A (10-1) slab of Ba2CaSe4Sr (P2/m) (top layer Se, then BaSr, from the bulk band edges) was studied in r²SCAN+rVV10, where its electron affinity equals 2.2 eV.
Within HSE06, a (100) slab of half-Heusler AuSnY (top layer half a plane of Au, then YSn, from the bulk band edges) is found to have an electron affinity of 3.6 eV.
Within HSE06, a (20-3) slab of BiSe2 (C2/m) (top layer Se, then Se and Se, from the bulk band edges) is found to have an electron affinity of 4.8 eV.
A (101) slab of AsBiS3 (Pnma) (top layer S, then AsS and S, from the bulk band edges) was studied in r²SCAN+rVV10, where its electron affinity equals 5.1 eV.
A (10-1) slab of NbO2 (P2_1/c) (top layer O, then O and Nb, from the bulk band edges) was studied in HSE06, where its electron affinity equals 4.4 eV.
Within HSE06, a (100) slab of H8KN3 (C222_1) (top layer 2 H, then 2 H, N, 2 H, 2 N, 2 H and 2 K, from the bulk band edges) is found to have an electron affinity of 1.1 eV.
Within HSE06, a (111) slab of Ba2O8Pt3 (C2/m) (top layer O, then PtO, from the bulk band edges) is found to have an electron affinity of 2.7 eV.
A (001) slab of beta-K2SO4-type Cl4CoRb2 (top layer Rb, then 2 Cl, pattern: 1 of 2 that end so, from the bulk band edges) was studied in r²SCAN+U+rVV10, where its electron affinity equals 2.6 eV.